## KRb3Al4As4O2 (P1, triclinic)
hybrid DFT (HSE06) results
crystallographic density Dx: 3.625 g/cc
average distance from each atom to its closest neighbor: 2.381 Å
lattice parameter a: 6.176 Å
b-axis lattice constant: 7.645 Å
c: 8.062 Å
average distance d_avg from Rb to the 12 nearest atoms: 3.536 Å

## Pd10InHgSe2 (I4/mmm, tetragonal)
DFT (r2SCAN) results
crystallographic density Dx: 10.97 g/cc
average distance from each atom to its closest neighbor: 2.633 Å
lattice parameter a: 5.730 Å
c: 14.18 Å
average distance d_avg from In to the 12 nearest atoms: 2.846 Å
average distance d_avg from Hg to the 12 nearest atoms: 2.861 Å

## BaSrSn3O8 (Cm, monoclinic)
DFT (r2SCAN) results
crystallographic density Dx: 5.789 g/cc
average distance from each atom to its closest neighbor: 2.135 Å
lattice parameter a: 12.25 Å
b-axis lattice constant: 6.483 Å
c: 5.456 Å
lattice angle β of the conventional cell: 110.2 deg

## La2Pd6Ga (C2/m, monoclinic)
DFT (r2SCAN) results
crystallographic density Dx: 9.542 g/cc
average distance from each atom to its closest neighbor: 2.625 Å
lattice parameter a: 9.953 Å
b-axis lattice constant: 5.720 Å
c: 6.215 Å
lattice angle β of the conventional cell: 104.1 deg